First-principles data

Within DFT-r2SCAN, a (3 2 1)-oriented Nb6AlSn surface (space group Pm-3) is found to have a vacuum work function of 3.91 eV.
a (1 1 -1)-oriented Pd5B surface (space group P2_1/c) was studied in DFT-r2SCAN, where its vacuum work function equals 4.58 eV.
Within DFT-r2SCAN, a (1 1 0)-oriented Cd6In surface (space group P4/mmm) is found to have a vacuum work function of 3.90 eV.
a (0001)-oriented Ta2Cr2C3 surface (space group R-3m) (non-spin-polarized) was studied in DFT-PBEsol, where its vacuum work function equals 4.37 eV.
a (1 1 2)-oriented Zr3Ga5 surface (space group Cmcm) was studied in DFT-r2SCAN, where its vacuum work function equals 4.44 eV.
Within DFT-r2SCAN, a (0 1 0)-oriented Hf4O surface (space group Cmce) is found to have a vacuum work function of 3.73 eV.
a (0 1 1)-oriented ordered NiGe0.25Si0.75 surface (space group P2_1/m) (non-spin-polarized) was studied in DFT-r2SCAN, where its vacuum work function equals 4.74 eV.
a (2 0 1)-oriented Ca4Ni2RuC5 surface (space group C2) (non-spin-polarized) was studied in DFT-r2SCAN, where its vacuum work function equals 3.12 eV.